HSE06 hybrid DFT run on Pb5SnS6 (110) (No. 10), t_film = 7.2 Å finished: theoretical direct gap Eg,dir = 1.649 eV
DFT-LDA run on ordered TaWS3.5Se0.5 (No. 8), free-standing 2D crystal, 1 monolayer (remark: doubtful) finished: electron affinity (EA) = 5.88 eV
N12 run on V2MoMn (110) (No. 216), t_film = 6.2 Å finished: theoretical band-gap energy = 0.00 eV
DFT-LDA run on Ge2Si (001) (No. 5), H-terminated 12.1 Å slab (remark: doubtful: it includes the strain energy of another functional's geometry) finished: excess energy per unit surface area vs. the bulk and free H2 molecules = 0.062 J m⁻²
rVV10+SOC run on alpha-As2Te3 (No. 12), Te-site vanadium (site 1 of 3), 16.7% V-doped (remark: doubtful: the moment doesn't fit the electron count, so bands are partly filled on this k-mesh) finished: total magnetization of the cell = 1.373 μ_B, maximum spin magnetic moment on a single atom = 1.343 μ_B, max. abs. orbital moment on a single atom = 0.053 μ_B
DFT-LDA run on CaGeO3 perovskite (100) (No. 62), t_film = 10.6 Å finished: electron affinity (EA) = 4.81 eV
HSE06 hybrid DFT run on ScHfAu4 (010) (No. 12), t_film = 3.5 Å finished: theoretical band-gap energy = 0.00 eV
DFT (PBEsol) run on Sc3Pd2Cu (No. 123) finished: N(E) within ~0.2 eV of EF = 0.677 states/eV per atom
HSE12 run on In2Ga4Te5Se, free-standing 2D crystal (remark: doubtful) finished: electron affinity (EA) = 3.26 eV
rev-vdW-DF2+U run on MnPtSe4 (C2/m) (remark: not the ground state) finished: total magnetic moment per atom = 0.53 μB per atom
PET-OMat-S (machine-learned potential) run on ZrMn6AlIn5 (No. 187) finished: elastic stiffness constant C44 = 30.54 GPa, highest zone-center phonon frequency of the computed cell = 318.4 cm-1, VRH Poisson's ratio = 0.256, polycrystalline P-wave velocity = 4.061 km s⁻¹, speed of sound (shear waves, polycrystal) = 2.325 km s⁻¹, Debye temperature derived from elastic moduli = 297.1 K
MACE-MPA-0+D3(BJ) (machine-learned potential) run on ordered Sn0.25Ge0.25Si0.5O2 (No. 1) finished: B0 = 15 GPa
HSEsol run on Cs2CaClI3 (010) (No. 71), t_film = 15.1 Å finished: electron affinity (EA) = 1.58 eV
HSE06 hybrid DFT run on SrZrTeO6 (No. 149) finished: theoretical largest eigenvalue gap in the neighborhood of the Fermi level = 4.520 eV, theoretical energy gap between occupied and unoccupied states = 4.520 eV
HSE06 hybrid DFT run on beta-Al2TiO5 (Cmcm), Te substituting for Al, 1 in 12 (remark: doubtful: the cell isn't fully relaxed) finished: theoretical largest eigenvalue gap in the neighborhood of the Fermi level = 1.826 eV, theoretical energy gap between occupied and unoccupied states = 1.826 eV, total magnetization of the cell = 1 μ_B, maximum spin magnetic moment on a single atom = 0.720 μ_B
DFT (PBEsol) run on BeZnSn2As4 (No. 82) finished: formation energy from the elements = -0.15 eV/atom
r2SCAN meta-GGA run on ordered ZnIn1.5Al0.5O4 (No. 166), neutral interstitial O, 28-atom cell, chemical potentials of the pure elements finished: E_f = 1.71 eV
DFT (PBEsol) run on MgSn5 (P-62m), (10-10) surface, 19.7 Å film finished: work function = 4.10 eV
DFT (PBEsol) run on Ca6Pd5Ag (010) (No. 65), t_film = 14.9 Å finished: E_surf = 0.79 J m⁻²
r2SCAN+rVV10 run on CsH2I (No. 59) finished: theoretical direct gap Eg,dir = 4.756 eV
r2SCAN meta-GGA run on HfGe2SiO8 (Pm), Ag substituting for Si, 1 in 4 finished: substitutional energy = 9.24 eV
r2SCAN meta-GGA run on La5CoAu2 (010) (No. 55), t_film = 6.2 Å finished: E_surf = 0.93 J m⁻²
DFT-LDA run on ZrMoN2 (Pnma), (010) surface, 6.1 Å film (remark: doubtful: it includes the strain energy of another functional's geometry) finished: E_surf = 2.77 J m⁻²
HSE06 hybrid DFT run on Sr2Hf3S8 (C2/m), Se substituting for S (site 2 of 3), 1 in 16 finished: cell parameter a = 14.39 Å, b-axis lattice constant = 7.623 Å, cell length c = 6.477 Å, average distance from the impurity site to the 2 nearest atoms = 2.614 Å, relative change in volume per atom = 0.657 %